Computed values

Sn7Ti6O26 in P-421m, tetragonal
functional: r2SCAN
net magnetic moment: 0.00 μB/atom

TiCuTlS3 in Cmcm, orthorhombic
functional: r2SCAN
net magnetic moment: 0.00 μB/atom